Simulation summary

According to a photodiode's simulation (drift-diffusion, with HSE06's gap and AMSET on r2SCAN's bands), chalcopyrite AgAlSe2 (wavelength: 355, thickness: 2000, diameter: 80, bias: 5, gap: HSE06, bands: semilocal) has a photodiode f_3dB of 10.37 GHz, a quantum efficiency at a wavelength of 355 nm of 100 %, a product of 3 dB bandwidth and QE of 10.37 GHz and a saturation photocurrent density of 628.6 A/cm². At the a photodiode's simulation (drift-diffusion, with HSE06's gap and AMSET on r2SCAN's bands) level, Lu3InO6 in R-3 (wavelength: 193, thickness: 1200, diameter: 40, bias: 3, gap: HSE06, bands: semilocal) shows a photodiode f_3dB of 15.43 GHz, a quantum efficiency at a wavelength of 193 nm of 100 %, a product of 3 dB bandwidth and QE of 15.43 GHz and a saturation photocurrent density of 2132.8 A/cm². According to a photodiode's simulation (drift-diffusion, with HSE06's gap and AMSET on r2SCAN's bands), PtSiS3 in C2/m (wavelength: 355, thickness: 2000, diameter: 50, bias: 3, gap: HSE06, bands: semilocal) has a photodiode f_3dB of 8.05 GHz, a quantum efficiency at a wavelength of 355 nm of 100 %, a product of 3 dB bandwidth and QE of 8.05 GHz and a saturation photocurrent density of 315.0 A/cm². According to a photodiode's simulation (drift-diffusion, with HSE06's gap and AMSET on r2SCAN's bands), K3Na3Sc2In4O12 in C2/m (wavelength: 248, thickness: 2000, diameter: 50, bias: 3, gap: HSE06, bands: semilocal) has a photodiode f_3dB of 6.28 GHz, a quantum efficiency at a wavelength of 248 nm of 100 %, a product of 3 dB bandwidth and QE of 6.28 GHz and a saturation photocurrent density of 502.6 A/cm².